Simulation summary

At the rev-vdW-DF2//r2SCAN+rVV10 level, the reaction B(CH3)3(g) → B(CH3)2* + CH3* (dissociative adsorption; the two halves go to the two atoms of one dimer) at whichever two nearby dimer atoms give the lowest path (bare Si and bare Si) on Si (001) 2x1 (clean surface) (simulation cell of area 2.36 nm²) (remark: r2SCAN+rVV10 missed its lab check on barriers) shows an activation barrier (from the adsorbed state) of 0.27 eV, a transition-state energy (relative to the separated reactants) of -0.41 eV, a reverse barrier of 1.56 eV and an overall barrier (largest rise from any state to a later one) of 0.27 eV.

According to ωB97M-V//r2SCAN+rVV10 with a CCSD(T) cluster correction, the etch step (*O)2Si(OH)2 + HF(g) + H2O(g) → (*O)SiF(OH)2 + *OH + H2O(g) (HF breaking the Si-O back bond, with H2O as the proton's relay) on a-SiO2 with 4.1 OH/nm² (initial first coordination shell of one Si: four O neighbors at 1.60, 1.63, 1.64, 1.64 Å, in-plane cell area 1.45 nm²) (remark: r2SCAN+rVV10 missed its lab check on barriers; one patch of a glass that a learned potential made; one site of one small amorphous model; the surface is metastable, as it has a lower form) has an activation barrier (from the adsorbed state) of 0.92 eV, a transition-state energy (relative to the separated reactants) of -0.31 eV and a reverse barrier (from the adsorbed products) of 0.78 eV.

According to RPBE//r2SCAN+rVV10, the ligand transfer F* + B(OCH3)3 → OCH3* + BF(OCH3)2, which hands OCH3 to a top La atom (originally bonded to 9 F) on LaF3(0001) surface (cell area 1.33 nm²) (remark: r2SCAN+rVV10 missed its lab check on barriers; a higher saddle may lie on the way; a lower path may exist; the saddle covers only a later part of the step) has an activation barrier (from the adsorbed state) of 1.08 eV and a transition-state energy (relative to the separated reactants) of 1.39 eV.

According to r2SCAN+rVV10, the reaction WF6 → WF5* + F* (dissociative adsorption) on clean rhodium (111) surface (surface supercell of 0.99 nm²) (remark: this method missed its lab check on barriers; r2SCAN+rVV10's magnetism here may be an artefact; the saddle covers only part of the step; the saddle may be that of another motion) has an activation barrier (from the adsorbed state) of 0.31 eV, a transition-state energy (relative to the separated reactants) of -0.39 eV, a reverse barrier of 0.02 eV and an overall barrier (largest rise from any state to a later one) of 0.31 eV.

According to HSE06-D3(BJ)//r2SCAN+rVV10, the reaction Ge-H* + SiH3(NiPr2) → Ge-NiPr2* + SiH4 (ligand's swap with surface hydrogen) on Ge(100)-(2×1), with one H on each dimer atom (1.28 nm² cell) (remark: not checked against measurements) has an activation barrier (from the adsorbed state) of 1.70 eV, a transition-state energy (relative to the separated reactants) of 1.09 eV, a reverse barrier (from the adsorbed products) of 1.03 eV and an overall barrier (largest rise from any state to a later one, desorption included) of 1.70 eV.

According to r2SCAN+rVV10, the reaction InMe2* → InMe* + Me* (further dissociation; following InMe3 → InMe2* + Me*; the grafted In is bonded to two O of the surface) on bare m-HfO2(-111) (simulation cell of area 1.31 nm²) (remark: not checked against measurements) has an activation barrier of 1.10 eV and a reverse barrier of 0.02 eV.

According to HSE06-D3(BJ)//r2SCAN+rVV10 with a CCSD(T) cluster correction, the etch step (*N)2(*NH)SiH + HF(g) + NH3(g) → (*N)2(*NH)SiF + H2(g) + NH3(g) (HF replacing H, with NH3 as the proton's relay) on Si-H/NH-terminated β-Si3N4(0001) at 6.0 and 6.0 nm⁻² respectively (in-plane cell area of 1.50 nm²) (remark: r2SCAN+rVV10 missed its lab check on barriers; a higher saddle may lie on the way; the saddle covers only part of the step) has an activation barrier (from the adsorbed state) of 1.59 eV, a transition-state energy (relative to the separated reactants) of 0.61 eV and a reverse barrier (from the adsorbed products) of 2.49 eV.

According to RPBE//r2SCAN+rVV10, the ligand transfer Cl* + HBr → Br* + HCl, which hands Br to a top Cu atom (originally bonded to 3 Cl) on CuCl(110) surface (cell area 1.60 nm²) (remark: r2SCAN+rVV10 missed its lab check on barriers; a lower path may exist; the whole slab distorted, so it may not be the real surface) has an activation barrier (from the adsorbed state) of 0.28 eV, a transition-state energy (relative to the separated reactants) of 0.45 eV, a reverse barrier (from the adsorbed products) of 0.52 eV and an overall barrier (largest rise from any state to a later one, desorption included) of 0.45 eV.

At the RPBE//r2SCAN+rVV10 level, the ligand transfer F* + SiCl(CH3)3 → Cl* + SiF(CH3)3, which hands Cl to a top Al atom (originally bonded to 2 O and 2 F) on am-Al2O3 with 7.2 F per nm² of surface (cell area 1.11 nm²) (remark: r2SCAN+rVV10 missed its lab check on barriers; one patch of a glass that a learned potential made; the barrier may be largely the molecule's release from another site; the surface is metastable, as it has a lower form) shows an activation barrier (from the adsorbed state) of 1.10 eV, a transition-state energy (relative to the separated reactants) of 0.93 eV and a reverse barrier (from the adsorbed products) of 0.67 eV.

At the RPBE//r2SCAN+rVV10 level, the etch step CHF3(g) → CHF2 (on 1 As) + F (on 1 Ga) (CHF3 breaking its C-F bond) on adsorbate-free GaAs(110) (in-plane cell area of 1.35 nm²) (remark: not checked against measurements) shows an activation barrier (from the adsorbed state) of 1.61 eV, a transition-state energy (relative to the separated reactants) of 1.71 eV, a reverse barrier of 1.77 eV and an overall barrier (largest rise from any state to a later one) of 1.71 eV.

According to r2SCAN+rVV10, the reaction Zn(C2H5)2(g) → ZnC2H5* + C2H5* (dissociative adsorption) at the two atoms of one dimer (bare As and bare As) on clean β2(2×4) reconstruction of InAs(001) (top dimer, 2.96 nm² surface cell) (remark: this method missed its lab check on barriers; a lower path may exist) has an activation barrier (from the adsorbed state) of 1.45 eV, a transition-state energy (relative to the separated reactants) of 0.69 eV, a reverse barrier of 2.22 eV and an overall barrier (largest rise from any state to a later one) of 1.45 eV.